InGa$_2$AlS$_6$ (C2/c)
functional: DFT (LDA)
remark: doubtful
reciprocal of the direction-averaged inverse hole effective mass: 0.401 mₑ

MgSc$_2$SnN$_4$ (Pmm2)
functional: DFT-r2SCAN
a-axis length: 3.640 Å
cell length b: 4.523 Å
lattice constant c: 6.456 Å

Hf$_5$Fe$_4$Zn (P4/mmm), (110) surface plane, 4.4 Å film
functional: DFT-PBEsol
mean distance to the closest neighbouring atom: 2.482 Å
film thickness measured between the outermost atomic centers: 2.241 Å
shortest interatomic distance: 2.419 Å

ZnWN$_2$ (P6$_3$mc), Ta on the W site (Ta$_{\mathrm{W}}$), 1 in 8
functional: DFT-r2SCAN
a-axis length: 2.941 Å
lattice constant c: 11.44 Å
average distance from the dopant site to its 6 nearest neighbors: 2.139 Å
lattice volume change on a per-atom basis: 0.835 %

Ni$_3$AgSn$_2$Sb (Cm), (010) surface plane, 4.1 Å film
functional: DFT-HSE06
density of states N(E) averaged over approximately E$_F$ ± 0.2 eV: 0.471 states/eV per atom

TiVN (P3m1), (11-20) surface plane, 5.8 Å film
functional: DFT-r2SCAN
remark: doubtful
work function: 3.19 eV

Ta2TiC3 (P-3m1), neutral Ti-on-Ta antisite (site 1 of 2), 48-atom cell
functional: DFT (LDA)
density of states N(E) averaged over approximately E$_F$ ± 0.4 eV: 0.311 states/eV per atom

Au2Cu13 (P-1), (010) surface, 10.8 Å film
functional: DFT-PBEsol
calculated energy gap: 0.00 eV

Ag$_3$GeTe$_4$ (Pmn2$_1$)
functional: PET-OMAD-S (machine-learned potential)
modulus of rigidity (Hill average): 9.51 GPa
Hill Young's modulus E$_H$: 26.65 GPa
largest normal-mode wavenumber at the simulation cell's Brillouin-zone center: 211.1 cm⁻¹
Poisson's ratio (Hill): 0.402
v$_L$ (polycrystal): 3.048 km s⁻¹
transverse sound velocity v$_t$ of the polycrystalline aggregate: 1.235 km s⁻¹

EuAgSeF, (101) surface slab, about 11 Å thick, with S for the outermost Se
functional: DFT-HSE06
remark: doubtful
calculated energy gap: 1.18 eV

D022 VPd$_3$ (I4/mmm)
functional: PBEsol+DMFT
largest persistent d-electron local moment in the paramagnet: 1.072 μB
maximum short-time (τ = 0) d-shell moment: 2.210 μB

HfZrTaSe$_6$, neutral Ta on the Hf site (Ta$_{\mathrm{Hf}}$) in a sheet, 36-atom cell, from the pure elements
functional: PET-OMAD-S (machine-learned potential)
defect formation enthalpy ΔH$_f$: 1.51 eV

Hf$_3$ZrTi$_2$S$_4$Se$_8$ (P1)
functional: MACE-MPA-0 (machine-learned potential)
remark: doubtful: it includes the strain energy of another functional's geometry
enthalpy of formation: -1.34 eV atom⁻¹

YRhZn (P31m)
functional: r²SCAN+SOC
density of states N(E) averaged over approximately E$_F$ ± 0.4 eV: 0.489 states/eV per atom

C11b Cr2Al (I4/mmm), Au substituting for Cr, 1 in 18
functional: DFT (LDA)
density of states N(E) averaged over approximately E$_F$ ± 0.4 eV: 0.742 states/eV per atom

Ti$_5$PtZn$_2$ (I4/mmm), (100) surface plane, 5.7 Å film
functional: DFT-HSE06
density of states N(E) averaged over approximately E$_F$ ± 0.2 eV: 0.961 states/eV per atom

SnGe2STe2 (P3m1), neutral S vacancy, 24-atom cell
functional: HSE12s
calculated HOMO-LUMO gap: 0.000 eV

ordered BaSe$_{0.5}$Te$_{0.5}$ (Pmmn)
functional: BLYP
remark: doubtful: it includes the strain energy of another functional's geometry
enthalpy of formation: -2.03 eV atom⁻¹

LaTa$_2$Ru$_3$ (P4/mmm), neutral La-site vacancy (V$_{\mathrm{La}}$), 24-atom cell, from the pure elements
functional: PET-OMAD-S (machine-learned potential)
defect formation enthalpy ΔH$_f$: 2.37 eV

Pd$_5$Sn (R32), (10-10) surface plane, 8.3 Å film
functional: HSE12s
work function: 4.79 eV

Mg3Ni2Ga (Fd-3m)
functional: DFT-HSE06
density of states N(E) averaged over approximately E$_F$ ± 0.4 eV: 0.336 states/eV per atom

Sr2Pt2Al3 (C2/m)
functional: DFT-HSE06
B$_0$: 72 GPa

TaWMo$_2$N$_4$ (C2), neutral Mo-site vacancy (V$_{\mathrm{Mo}}$) (site 1 of 2), 24-atom cell, from the pure elements
functional: MACE-MPA-0 (machine-learned potential)
defect formation enthalpy ΔH$_f$: 0.32 eV

Ba$_4$H$_4$Se$_4$I$_3$Br (Cm)
functional: MS-PBEl
remark: doubtful: it includes the strain energy of another functional's geometry
enthalpy of formation: -1.30 eV atom⁻¹